First-principles data

We ran r2SCAN+rVV10 on Pt3Sn(111) on Sr-ended SrHfO3(010) (orthorhombic perovskite structure) (remark: this method failed a lab check: a work of adhesion's change between two substrates) and found that its work of separation is 1.14 J/m², its work of adhesion (at most twice the metal's surface energy) is 1.14 J/m² and its contact angle is 109 degrees.
When the a-Hf₀.₅Ti₀.₅O₁.₇₁N₀.₁₉/Ga₂AsSb interface is calculated with r2SCAN (remark: a learned potential made the glass; this method failed its lab check), the insulator density is 6.417 g/cm³ and the insulator's optical permittivity is 4.848.
When Rh(111) on Sc2O3(110) (bixbyite structure) is calculated with r2SCAN+rVV10, the spacing is 1.85 Å.
When Si→B substitution at the TaSi₂(10-10)/Si(001) junction interface (0.56 x 10^14 cm^-2) is calculated with r2SCAN (remark: a nearly equal site gives another shift; the contact is strongly strained; the reference site may not be converged; an idealized interface; this method failed its lab check), the segregation energy (from the interior of Si) is -0.62 eV and the segregation energy (from the interior of TaSi2) is -0.81 eV.
When Hf₅Ga₃/CdS(10-10) is calculated with r2SCAN, the interface energy is -0.68 J/m².
We ran r2SCAN on amorphous Al2Zr2O7 on monolayer MoTe2 (remark: a learned potential made the glass; this method failed its lab check) and found that its insulator density is 4.207 g/cm³ and its insulator's optical permittivity is 3.596.
We ran HSE06 on Si→S substitution at the TiSi(001)/Si(111) junction interface (1.95 x 10^14 cm^-2) (remark: a lone dopant may differ; an idealized interface; the same calculation in r2SCAN failed its lab check) and found that its electron barrier is 0.23 eV and its hole barrier is 0.92 eV.
When TaSi₂/InGaP₂(110) is calculated with r2SCAN with HSE06 band edges (remark: this method failed a lab check: a barrier's change between two contacts on one III–V crystal; this method failed a lab check: a barrier's change between two nitrides or other such compounds on Si or Ge), the electron barrier is 0.86 eV and the hole barrier is 0.88 eV.
When Ni₂Si(100) deposited on Te(10-10) is calculated with r2SCAN+rVV10 with HSE06 band edges (remark: this method failed a lab check: a barrier's change between two metals on one substrate), the electron barrier is 0.22 eV and the hole barrier is 0.19 eV.
We ran r2SCAN with HSE06 band edges on Yb on Ga2AsSb(110) (remark: this method failed a lab check: a barrier's change between two contacts on one III–V crystal; this method failed a lab check: a barrier's change between two nitrides or other such compounds on Si or Ge) and found that its electron barrier is 0.12 eV and its hole barrier is 0.29 eV.
We ran r2SCAN+rVV10 on hexagonal MoS₂(0001) on SnO(001) and found that its work of separation is 0.28 J/m², its shortest distance across is 3.81 Å and its interface dipole is 0.33 eV.
We ran r2SCAN+rVV10 with HSE06 band edges on Ba₂ZnO₃(001) grown on AgAlS₂(101) and found that its valence offset (film less substrate) is -0.90 eV and its conduction offset (film less substrate) is 0.38 eV.